Simulation summary

Cu in Fm-3m, in hydrostatic tension; r²SCAN; relative volume change at 0.8% mean linear strain 2.4 %; relative volume change at 2% mean linear strain 6.1 %; relative volume change at 4% mean linear strain 12.5 %; relative volume change at 6% mean linear strain 19.1 %; relative volume change at 8% mean linear strain 26.0 %; relative volume change at 10% mean linear strain 33.1 %
TaN (tantalum nitride) in #187, structure type WC, shear plane (10-10), shear direction [0001], other σij = 0; r²SCAN; volume strain εV under 1.4% applied shear strain 0.0 %; volume strain εV under 3.5% applied shear strain 0.1 %; volume strain εV under 7% applied shear strain 0.5 %; volume strain εV under 10.5% applied shear strain 1.0 %; volume strain εV under 12.2% applied shear strain 1.4 %; volume strain εV under 14% applied shear strain 1.8 %
NiAl in Pm-3m, in shear on (123) along [11-1], other stresses relaxed; r²SCAN; volume strain εV under 1.4% applied shear strain 0.0 %; volume strain εV under 3.5% applied shear strain 0.1 %; volume strain εV under 7% applied shear strain 0.2 %; volume strain εV under 10.5% applied shear strain 0.4 %; volume strain εV under 14% applied shear strain 0.7 %; volume strain εV under 17.5% applied shear strain 1.1 %
W (tungsten) in #229, relaxed [111] tensile loading at a fixed hydrostatic pressure of 4 GPa, with the pressurized crystal as the stress and strain reference; r²SCAN; ΔV/V0 at 15% tensile strain 6.1 %; ΔV/V0 at 17.5% tensile strain 7.3 %; ΔV/V0 at 20% tensile strain 8.5 %; ΔV/V0 at 22.5% tensile strain 9.6 %; ΔV/V0 at 25% tensile strain 10.6 %; ΔV/V0 at 27.5% tensile strain 11.4 %
SiC (silicon carbide) in #216, stretched along [110], otherwise unconstrained; r²SCAN; ΔV/V0 at 30% tensile strain 15.5 %; ΔV/V0 at 32.5% tensile strain 15.9 %; ΔV/V0 at 35% tensile strain 16.5 %; ΔV/V0 at 37.5% tensile strain 17.3 %
SiO2 (silica) in #152, α-quartz type, under purely uniaxial tensile stress along [0001]; r²SCAN (remark: past the peak, where the crystal may have given way; past the first instability in r2SCAN); ΔV/V0 at 48.8% tensile strain 17.6 %
Ge in Fd-3m, ordered alloy with Sn on 1 of 8 Ge sites, neutral Ge7Sn cell of symmetry P-43m, in tension along [111], other stresses relaxed; r²SCAN; ΔV/V0 at 1% tensile strain 0.7 %; ΔV/V0 at 2.5% tensile strain 1.8 %; ΔV/V0 at 5% tensile strain 3.5 %; ΔV/V0 at 7.5% tensile strain 5.6 %; ΔV/V0 at 10% tensile strain 7.7 %; ΔV/V0 at 12.5% tensile strain 9.7 %
NbN in Fm-3m, in tension along [100], other stresses relaxed; r²SCAN (remark: in r2SCAN the structure is unstable, or nearly so, even before it's strained); ΔV/V0 at 1% tensile strain 0.7 %; ΔV/V0 at 2.5% tensile strain 1.6 %; ΔV/V0 at 5% tensile strain 3.2 %; ΔV/V0 at 7.5% tensile strain 4.7 %; ΔV/V0 at 10% tensile strain 6.3 %; ΔV/V0 at 12.5% tensile strain 7.9 %
GaAs (gallium arsenide) in #216, ordered alloy formed by replacing 1 out of every 8 As atoms with Sb, Ga8As7Sb (F-43m), uncharged cell, pure shear stress on (111) along [11-2], other stresses zero; r²SCAN; volume strain εV under 1.4% applied shear strain 0.0 %; volume strain εV under 3.5% applied shear strain 0.0 %; volume strain εV under 7% applied shear strain -0.1 %; volume strain εV under 10.5% applied shear strain -0.2 %; volume strain εV under 14% applied shear strain -0.3 %; volume strain εV under 17.5% applied shear strain -0.5 %
MoSi2 (molybdenum disilicide) in #139, C11b structure, equibiaxial tension in the (110) plane, out-of-plane stress relaxed; r²SCAN (remark: past the first instability in r2SCAN); volumetric strain under a biaxial strain of 10% 17.4 %; volumetric strain under a biaxial strain of 12% 21.0 %; volumetric strain under a biaxial strain of 14% 24.5 %; volumetric strain under a biaxial strain of 16% 27.8 %; volumetric strain under a biaxial strain of 18% 30.8 %
AlN (aluminum nitride) in #186, ordered alloy formed by replacing 1 out of every 2 Al atoms with Sc, wurtzite, charge-neutral AlScN2 cell, space group P3m1, Sc occupying entire (0001) planes, (10-10)[-12-10] shear with all other stress components relaxed; r²SCAN; volume strain εV under 1.4% applied shear strain 0.0 %; volume strain εV under 3.5% applied shear strain 0.0 %; volume strain εV under 7% applied shear strain -0.2 %; volume strain εV under 10.5% applied shear strain -0.5 %; volume strain εV under 14% applied shear strain -1.0 %; volume strain εV under 16.5% applied shear strain -1.6 %
TiSi2 (titanium disilicide) in #70, C54-type structure, setting with b < a < c, sheared along [010] on the (001) plane, remaining stresses relaxed to zero; r²SCAN; volume strain εV under 21% applied shear strain 0.8 %
Si in Fd-3m, in tension along [211], other stresses relaxed; r²SCAN; ΔV/V0 at 15% tensile strain 9.8 %; ΔV/V0 at 17.5% tensile strain 11.6 %; ΔV/V0 at 20% tensile strain 13.3 %; ΔV/V0 at 22.5% tensile strain 14.9 %; ΔV/V0 at 25% tensile strain 16.3 %
Au (gold) in #225, pure shear stress on the (111) plane in the [11-2] direction; r²SCAN; volume strain εV under 17.5% applied shear strain 0.5 %
LiTaO3 (lithium tantalate) in #161, structure type LiNbO3, shear plane (01-12), shear direction [0-111], other σij = 0; r²SCAN; volume strain εV under 1.4% applied shear strain -0.1 %; volume strain εV under 3.5% applied shear strain -0.2 %; volume strain εV under 7% applied shear strain -0.5 %; volume strain εV under 10.5% applied shear strain -0.5 %; volume strain εV under 14% applied shear strain -0.3 %; volume strain εV under 17.5% applied shear strain 0.8 %
InP (indium phosphide) in #216, pure shear stress on the (111) plane in the [1-10] direction; r²SCAN; volume strain εV under 21% applied shear strain -1.5 %; volume strain εV under 24.5% applied shear strain -2.1 %; volume strain εV under 28% applied shear strain -2.9 %; volume strain εV under 31.5% applied shear strain -3.7 %; volume strain εV under 35% applied shear strain -4.8 %; volume strain εV under 38.5% applied shear strain -6.0 %
MgO (magnesium oxide) in #225, pure shear stress on the (110) plane in the [001] direction; r²SCAN; volume strain εV under 1.4% applied shear strain 0.0 %; volume strain εV under 3.5% applied shear strain 0.0 %; volume strain εV under 7% applied shear strain 0.0 %; volume strain εV under 10.5% applied shear strain 0.1 %; volume strain εV under 14% applied shear strain 0.1 %; volume strain εV under 17.5% applied shear strain 0.2 %
SrTiO3 in Pm-3m, cubic perovskite structure, in tension along [100], other stresses relaxed; r²SCAN (remark: in r2SCAN the structure is unstable, or nearly so, even before it's strained); ΔV/V0 at 15% tensile strain 9.1 %; ΔV/V0 at 17.5% tensile strain 10.8 %; ΔV/V0 at 20% tensile strain 12.5 %; ΔV/V0 at 22.5% tensile strain 14.3 %; ΔV/V0 at 25% tensile strain 16.1 %; ΔV/V0 at 27.5% tensile strain 18.0 %
Ru (ruthenium) in #194, sheared along [1-100] on the (0001) plane with hydrostatic pressure held at 4 GPa, remaining stresses relaxed, stress and strain referenced to the hydrostatically compressed crystal; r²SCAN; volume strain εV under 17.5% applied shear strain 1.4 %
TiN (titanium nitride) in #225, relaxed [111] tensile loading at a fixed hydrostatic pressure of 4 GPa, with the pressurized crystal as the stress and strain reference; r²SCAN; ΔV/V0 at 15% tensile strain 8.6 %
Ga2O3 (gallium oxide) in #12, beta gallium oxide type, a longest, b shortest, beta = 104 deg, stretched along [010] with all other strains free to relax; r²SCAN; ΔV/V0 at 1% tensile strain 0.5 %; ΔV/V0 at 2.5% tensile strain 1.1 %; ΔV/V0 at 5% tensile strain 2.2 %; ΔV/V0 at 7.5% tensile strain 3.2 %
Rh (rhodium) in #225, relaxed [111] tensile loading at a fixed hydrostatic pressure of 8 GPa, with the pressurized crystal as the stress and strain reference; r²SCAN (remark: run without spin, though a magnetic state lies lower at the highest stress; past the first instability in r2SCAN); ΔV/V0 at 25% tensile strain 16.6 %; ΔV/V0 at 27.5% tensile strain 18.3 %
Mo (molybdenum) in #229, [100] compression with full transverse and shear relaxation; r²SCAN; relative volume change at 0.8% compressive strain -0.4 %; relative volume change at 2% compressive strain -1.0 %; relative volume change at 4% compressive strain -2.0 %; relative volume change at 6% compressive strain -2.9 %; relative volume change at 8% compressive strain -3.6 %; relative volume change at 10% compressive strain -3.8 %
Ir in Fm-3m, in compression along [110], other stresses relaxed; r²SCAN (remark: past the first instability in r2SCAN); relative volume change at 12% compressive strain -6.0 %; relative volume change at 14% compressive strain -6.4 %; relative volume change at 16% compressive strain -6.3 %; relative volume change at 17.4% compressive strain -4.9 %; relative volume change at 18% compressive strain -3.7 %; relative volume change at 18.5% compressive strain -1.4 %